Simulation summary

Formula & Space group & Theory & Bulk modulus [GPa] \\
\hline
cubic ScIr$_6$Sn & Fm$\bar{3}$m & DFT-r2SCAN & 275 \\